Computed values

- rutile TiO2 with 2 Y for Ti and 2 interstitial Li in 8 formula units, lowest arrangement found, stress-free, space group C2, the ideal rutile cell's axes a ≤ b: DFT (LDA) (remark: not checked against measurements; functionals disagree on how polar it is; undoped rutile TiO2 comes out much too soft; includes local shifts around the defects) mean Ti polar displacement along the a axis 0.000 angstrom, average polar displacement of Ti along b 0.000 angstrom, mean polar off-centring of titanium along the c axis 0.040 angstrom
- Al-doped rutile TiO<sub>2</sub> with 1 Al replacing Ti and 1 interstitial Li per 16 formula units, lowest-energy configuration in the search, zero-stress geometry, symmetry Cm, a ≤ b along the parent rutile axes: DFT-PBEsol (remark: not checked against measurements; the rutile cell can't hold a distortion that may lower it; undoped rutile TiO2 comes out much too soft; includes local shifts around the defects) mean Ti polar displacement along the a axis 0.004 angstrom, average polar displacement of Ti along b 0.001 angstrom, mean polar off-centring of titanium along the c axis 0.000 angstrom, formal-charge ionic polarization 0.8 μC/cm2
- rutile TiO2, (100) film clamped to the lattice of RhO2, space group Pnn2, the ideal rutile cell's axes: r²SCAN+rVV10 (remark: not checked against measurements; undoped rutile TiO2 comes out much too soft) mean Ti polar displacement along the a axis 0.000 angstrom, average polar displacement of Ti along b 0.000 angstrom, mean polar off-centring of titanium along the c axis 0.139 angstrom
- Ruddlesden-Popper Sr3Ti2O7 with 4 Ca for Sr in 2 formula units, lowest arrangement found, stress-free, space group Cmc21, the ideal Ruddlesden-Popper cell's axes a ≤ b: DFT (LDA) (remark: not checked against measurements; includes local shifts around the defects) mean Ti polar displacement along the a axis 0.053 angstrom, average polar displacement of Ti along b 0.053 angstrom, mean polar off-centring of titanium along the c axis 0.000 angstrom
- Ba-substituted perovskite SrTiO<sub>3</sub> (3 Ba on Sr sites per 4 formula units), lowest arrangement found, (001) film at -2% biaxial strain, space group P4mm, pseudocubic axes a ≤ b: r²SCAN+rVV10 (remark: not checked against measurements; for one orientation of the dopants; omits the quantum motion that keeps real SrTiO3 non-polar; includes local shifts around the defects) mean Ti polar displacement along the a axis 0.000 angstrom, average polar displacement of Ti along b 0.000 angstrom, mean polar off-centring of titanium along the c axis 0.183 angstrom
- (La, Al) co-substituted perovskite SrTiO<sub>3</sub> (1 La on Sr sites and 1 Al on Ti sites per 4 formula units), lowest arrangement found, (111) film at -2% biaxial strain, space group P1, pseudocubic axes a ≤ b ≤ c: DFT (LDA) (remark: not checked against measurements; for one orientation of the dopants; omits the quantum motion that keeps real SrTiO3 non-polar; includes local shifts around the defects) mean Ti polar displacement along the a axis 0.005 angstrom, average polar displacement of Ti along b 0.004 angstrom, mean polar off-centring of titanium along the c axis 0.005 angstrom
- rutile cell of 8 TiO<sub>2</sub> formula units in which silicon replaces 2 of the titanium atoms, one quasirandom arrangement, vanishing stress tensor, sp. gr. Cm, ideal rutile crystal axes labeled so that a ≤ b: DFT-PBEsol (remark: not checked against measurements; undoped rutile TiO2 comes out much too soft; includes local shifts around the defects) mean Ti polar displacement along the a axis 0.019 angstrom, average polar displacement of Ti along b 0.019 angstrom, mean polar off-centring of titanium along the c axis 0.006 angstrom
- RP Sr<sub>3</sub>Ti<sub>2</sub>O<sub>7</sub>, (001) film clamped to the lattice of SrMoO3, space group Fmm2, the ideal Ruddlesden-Popper cell's axes a ≤ b: r²SCAN+rVV10 (remark: not checked against measurements; functionals give different space groups) mean Ti polar displacement along the a axis 0.063 angstrom, average polar displacement of Ti along b 0.063 angstrom, mean polar off-centring of titanium along the c axis 0.000 angstrom
- (Y, Ta) co-doped rutile TiO<sub>2</sub> with 1 Y and 1 Ta on Ti sites in 16 formula units, lowest-energy configuration in the search, zero-stress geometry, symmetry Cm, a ≤ b along the parent rutile axes: DFT-PBEsol (remark: not checked against measurements; the rutile cell can't hold a distortion that may lower it; functionals disagree on how polar it is; undoped rutile TiO2 comes out much too soft; includes local shifts around the defects) mean Ti polar displacement along the a axis 0.001 angstrom, average polar displacement of Ti along b 0.001 angstrom, mean polar off-centring of titanium along the c axis 0.076 angstrom, formal-charge ionic polarization 13.8 μC/cm2
- rutile-type TiO<sub>2</sub> with 2 substitutional Y on the Ti sublattice and 1 vacancy on the O sublattice per 8-formula-unit cell, epitaxial (110) film at 0% biaxial strain, lowest in energy of the configurations tested, Imm2, referred to ideal rutile axes, a ≤ b: DFT (LDA) (remark: not checked against measurements; for one orientation of the dopants; undoped rutile TiO2 comes out much too soft; includes local shifts around the defects) mean Ti polar displacement along the a axis 0.076 angstrom, average polar displacement of Ti along b 0.076 angstrom, mean polar off-centring of titanium along the c axis 0.000 angstrom, formal-charge ionic polarization 9.7 μC/cm2
- rutile-type TiO<sub>2</sub> with 2 substitutional Al on the Ti sublattice and 1 vacancy on the O sublattice per 16-formula-unit cell, (101) film, biaxial strain ε = +2%, minimum-energy configuration among those sampled, P1, ideal rutile coordinate system: DFT (LDA) (remark: not checked against measurements; the rutile cell can't hold a distortion that may lower it; for one orientation of the dopants; undoped rutile TiO2 comes out much too soft; includes local shifts around the defects) mean Ti polar displacement along the a axis 0.024 angstrom, average polar displacement of Ti along b 0.028 angstrom, mean polar off-centring of titanium along the c axis 0.033 angstrom
- anatase TiO2 with 1 La for Ti and 1 Ta for Ti in 16 formula units, lowest arrangement found, stress-free, space group C2, the ideal anatase cell's axes a ≤ b: r²SCAN+rVV10 (remark: not checked against measurements; includes local shifts around the defects) mean Ti polar displacement along the a axis 0.013 angstrom, average polar displacement of Ti along b 0.013 angstrom, mean polar off-centring of titanium along the c axis 0.000 angstrom
- Ba-substituted perovskite SrTiO<sub>3</sub> (1 Ba on Sr sites per 4 formula units), (110) film at -2% biaxial strain, space group Pmm2, pseudocubic axes a ≤ b: r²SCAN+rVV10 (remark: not checked against measurements; functionals disagree on how polar it is; for one orientation of the dopants; its symmetry isn't settled; omits the quantum motion that keeps real SrTiO3 non-polar; includes local shifts around the defects) mean Ti polar displacement along the a axis 0.066 angstrom, average polar displacement of Ti along b 0.066 angstrom, mean polar off-centring of titanium along the c axis 0.000 angstrom
- rutile TiO<sub>2</sub>–ZrO<sub>2</sub> with (001) superlattice ordering, alternating 3 and 3 cation planes, zero stress, space group Amm2, ideal rutile axes with a ≤ b: r²SCAN+rVV10 (remark: not checked against measurements; undoped rutile TiO2 comes out much too soft) mean Ti polar displacement along the a axis 0.076 angstrom, average polar displacement of Ti along b 0.076 angstrom, mean polar off-centring of titanium along the c axis 0.000 angstrom
- perovskite SrTiO3, (001) film clamped to the lattice of SrVO3, space group I4cm, pseudocubic axes a ≤ b: r²SCAN+rVV10 (remark: not checked against measurements; omits the quantum motion that keeps real SrTiO3 non-polar) mean Ti polar displacement along the a axis 0.000 angstrom, average polar displacement of Ti along b 0.000 angstrom, mean polar off-centring of titanium along the c axis 0.110 angstrom
- (Al, H) co-doped anatase TiO<sub>2</sub> (1 Al_Ti + 1 H_i in 8 f.u.), relaxed to zero stress, lowest-energy configuration sampled, SG P1, axes as in ideal anatase, a ≤ b: DFT (LDA) (remark: not checked against measurements; includes local shifts around the defects) mean Ti polar displacement along the a axis 0.019 angstrom, average polar displacement of Ti along b 0.015 angstrom, mean polar off-centring of titanium along the c axis 0.030 angstrom, formal-charge ionic polarization 4.6 μC/cm2
- Sn-substituted perovskite SrTiO<sub>3</sub> (1 Sn on Ti sites per 8 formula units), stress-free, space group R3, pseudocubic axes a ≤ b ≤ c: DFT (LDA) (remark: not checked against measurements; omits the quantum motion that keeps real SrTiO3 non-polar; includes local shifts around the defects) mean Ti polar displacement along the a axis 0.028 angstrom, average polar displacement of Ti along b 0.028 angstrom, mean polar off-centring of titanium along the c axis 0.028 angstrom
- Ruddlesden-Popper Ca3Ti2O7, (001) film at +2% biaxial strain, space group Cmc21, the ideal Ruddlesden-Popper cell's axes a ≤ b: r²SCAN+rVV10 (remark: not checked against measurements) mean Ti polar displacement along the a axis 0.091 angstrom, average polar displacement of Ti along b 0.091 angstrom, mean polar off-centring of titanium along the c axis 0.000 angstrom
- BaTiO<sub>3</sub> with the perovskite structure, sp. gr. R3m, zero applied stress, pseudo-cubic basis with c ≥ b ≥ a: r²SCAN+rVV10 (remark: not checked against measurements) mean Ti polar displacement along the a axis 0.106 angstrom, average polar displacement of Ti along b 0.106 angstrom, mean polar off-centring of titanium along the c axis 0.108 angstrom
- Ruddlesden-Popper-type Sr<sub>2</sub>TiO<sub>4</sub> in which Sr is partly replaced by La and Na (1 and 1, respectively, per 4 formula units), lowest arrangement found, stress-free, space group Cm, the ideal Ruddlesden-Popper cell's axes a ≤ b: r²SCAN+rVV10 (remark: not checked against measurements; includes local shifts around the defects) mean Ti polar displacement along the a axis 0.000 angstrom, average polar displacement of Ti along b 0.009 angstrom, mean polar off-centring of titanium along the c axis 0.049 angstrom
- (La, Al) co-substituted perovskite CaTiO<sub>3</sub> (3 La on Ca sites and 3 Al on Ti sites per 8 formula units), one special quasirandom structure, stress-free, space group P1, pseudo-cubic axes ordered a ≤ b ≤ c: r²SCAN+rVV10 (remark: not checked against measurements; the perovskite cell's tilts and polarity may come from its cation order; includes local shifts around the defects) mean Ti polar displacement along the a axis 0.000 angstrom, average polar displacement of Ti along b 0.024 angstrom, mean polar off-centring of titanium along the c axis 0.047 angstrom
- rutile-type TiO<sub>2</sub> with 2 substitutional Al on the Ti sublattice and 1 vacancy on the O sublattice per 8-formula-unit cell, lowest-energy configuration found, (110) film strained 50% of the way to the IrO<sub>2</sub> lattice, space group Cm, ideal rutile axes with a ≤ b: r²SCAN+rVV10 (remark: not checked against measurements; undoped rutile TiO2 comes out much too soft; includes local shifts around the defects) mean Ti polar displacement along the a axis 0.035 angstrom, average polar displacement of Ti along b 0.035 angstrom, mean polar off-centring of titanium along the c axis 0.082 angstrom, formal-charge ionic polarization 14.9 μC/cm2
- rutile TiO2 with 1 Al for Ti and 1 F for O in 8 formula units, lowest arrangement found, (001) film at +2% biaxial strain, space group Cm, the ideal rutile cell's axes a ≤ b: r²SCAN+rVV10 (remark: not checked against measurements; undoped rutile TiO2 comes out much too soft; includes local shifts around the defects) mean Ti polar displacement along the a axis 0.021 angstrom, average polar displacement of Ti along b 0.021 angstrom, mean polar off-centring of titanium along the c axis 0.050 angstrom
- Ge-substituted perovskite BaTiO<sub>3</sub> (1 Ge on Ti sites per 8 formula units), sp. gr. R3m, zero applied stress, pseudo-cubic basis with c ≥ b ≥ a: DFT-PBEsol (remark: not checked against measurements; includes local shifts around the defects) mean Ti polar displacement along the a axis 0.079 angstrom, average polar displacement of Ti along b 0.079 angstrom, mean polar off-centring of titanium along the c axis 0.079 angstrom
- rutile-type TiO<sub>2</sub> with 2 substitutional Al on the Ti sublattice and 1 vacancy on the O sublattice per 8-formula-unit cell, lowest-energy configuration found, (110) film strained 50% of the way to the MoO<sub>2</sub> lattice, space group Cm, ideal rutile axes with a ≤ b: DFT-PBEsol (remark: not checked against measurements; undoped rutile TiO2 comes out much too soft; includes local shifts around the defects) mean Ti polar displacement along the a axis 0.033 angstrom, average polar displacement of Ti along b 0.033 angstrom, mean polar off-centring of titanium along the c axis 0.039 angstrom
- SrTiO<sub>3</sub> perovskite (1 W_Ti + 1 Sr vacancy per 8 f.u.), lowest arrangement found, stress-free, space group R3, pseudocubic axes a ≤ b ≤ c: DFT-PBEsol (remark: not checked against measurements; omits the quantum motion that keeps real SrTiO3 non-polar; includes local shifts around the defects) mean Ti polar displacement along the a axis 0.064 angstrom, average polar displacement of Ti along b 0.064 angstrom, mean polar off-centring of titanium along the c axis 0.064 angstrom
- rutile TiO2 with 2 Y for Ti and 1 O vacancy in 8 formula units, lowest arrangement found, (101) film clamped to the lattice of IrO2, space group P1, the ideal rutile cell's axes: DFT-PBEsol (remark: not checked against measurements; the rutile cell is partly reconstructed; undoped rutile TiO2 comes out much too soft; includes local shifts around the defects) mean Ti polar displacement along the a axis 0.083 angstrom, average polar displacement of Ti along b 0.138 angstrom, mean polar off-centring of titanium along the c axis 0.049 angstrom
- rutile TiO<sub>2</sub> with 4 La_Ti and 2 V_O per 8-f.u. cell, lowest arrangement found, stress-free, space group Cc, the ideal rutile cell's axes a ≤ b: r²SCAN+rVV10 (remark: not checked against measurements; the rutile cell is probably only metastable; the rutile cell is partly reconstructed; undoped rutile TiO2 comes out much too soft; includes local shifts around the defects) mean Ti polar displacement along the a axis 0.007 angstrom, average polar displacement of Ti along b 0.007 angstrom, mean polar off-centring of titanium along the c axis 0.158 angstrom, formal-charge ionic polarization 28.8 μC/cm2
- perovskite SrTiO<sub>3</sub> supercell of 8 formula units with 1 Ti replaced by Y and another 1 by Ta, most favorable arrangement found, cell and ions relaxed, space group P1, referred to pseudo-cubic axes a ≤ b ≤ c: r²SCAN+rVV10 (remark: not checked against measurements; omits the quantum motion that keeps real SrTiO3 non-polar; includes local shifts around the defects) mean Ti polar displacement along the a axis 0.069 angstrom, average polar displacement of Ti along b 0.073 angstrom, mean polar off-centring of titanium along the c axis 0.138 angstrom
- Ce-substituted anatase TiO<sub>2</sub> (1 Ce on Ti sites per 16 formula units), stress-free, space group C2, the ideal anatase cell's axes a ≤ b: DFT-PBEsol (remark: not checked against measurements; includes local shifts around the defects) mean Ti polar displacement along the a axis 0.005 angstrom, average polar displacement of Ti along b 0.005 angstrom, mean polar off-centring of titanium along the c axis 0.000 angstrom
- rutile cell of 8 TiO<sub>2</sub> formula units in which silicon replaces 1 of the titanium atoms, P1 phase under (110) epitaxial strain of +2%, referred to ideal rutile axes a ≤ b: DFT-PBEsol (remark: not checked against measurements; functionals disagree on how polar it is; for one orientation of the dopants; undoped rutile TiO2 comes out much too soft; includes local shifts around the defects) mean Ti polar displacement along the a axis 0.020 angstrom, average polar displacement of Ti along b 0.024 angstrom, mean polar off-centring of titanium along the c axis 0.019 angstrom
- Hf-substituted perovskite SrTiO<sub>3</sub> (1 Hf on Ti sites per 4 formula units), film orientation: (001), biaxial strain: -3%, SG: P4, axes: pseudocubic, a ≤ b: DFT-PBEsol (remark: not checked against measurements; for one orientation of the dopants; omits the quantum motion that keeps real SrTiO3 non-polar; includes local shifts around the defects) mean Ti polar displacement along the a axis 0.000 angstrom, average polar displacement of Ti along b 0.000 angstrom, mean polar off-centring of titanium along the c axis 0.119 angstrom